PtSTe [C2/m], neutral V_Pt center, 36-site supercell, all Δμ = 0 relative to the elemental phases by r²SCAN+D3(BJ)-ATM (remark: doubtful: it includes the strain energy of another functional's geometry) -> E_f 2.61 eV
Co₄Al₃Ge [Pmmm] by HSE -> DOS near E_F (about ±0.4 eV) 0.280 states/eV per atom, degree of spin polarisation around E_F 5.25 %, maximum spin magnetic moment on a single atom 0.903 Bohr magnetons